Calculated properties

At the an optimally tuned hybrid (PBE-based) level, Y$_{3}$AlO$_{6}$ [Cmc2$_{1}$, #36] shows a tuned share of exact exchange at short range of 27.1 % and a spread of the Wannier function that it's tuned on of 1.24 Å².
At the an optimally tuned hybrid (PBE-based) level, KCuO [Cmcm, #63] shows a tuned share of exact exchange at short range of 26.7 % and a spread of the Wannier function that it's tuned on of 1.09 Å².
According to an optimally tuned hybrid (PBE-based), orthorhombic Cu$_{2}$CdGeS$_{4}$ has a tuned share of exact exchange at short range of 26.0 % and a spread of the Wannier function that it's tuned on of 0.64 Å².
According to an optimally tuned hybrid (PBE-based), zinc-blende GaN has a tuned share of exact exchange at short range of 21.5 % and a spread of the Wannier function that it's tuned on of 2.08 Å².
At the an optimally tuned hybrid (PBE-based) level, Cu$_{2}$CdGeTe$_{3}$S [Cm, #8] shows a tuned share of exact exchange at short range of 28.4 % and a spread of the Wannier function that it's tuned on of 3.51 Å².
According to an optimally tuned hybrid (PBE-based), Zn$_{3}$BeTe$_{4}$ [P$\bar{4}$3m, #215] has a tuned share of exact exchange at short range of 33.8 % and a spread of the Wannier function that it's tuned on of 3.48 Å².
At the an optimally tuned hybrid (PBE-based) level, K$_{4}$CdAs$_{2}$ [R$\bar{3}$m, #166] shows a tuned share of exact exchange at short range of 26.1 % and a spread of the Wannier function that it's tuned on of 3.77 Å².
According to an optimally tuned hybrid (PBE-based), smithsonite (ZnCO3) [R-3c] has a tuned share of exact exchange at short range of 31.6 % and a spread of the Wannier function that it's tuned on of 0.98 Å².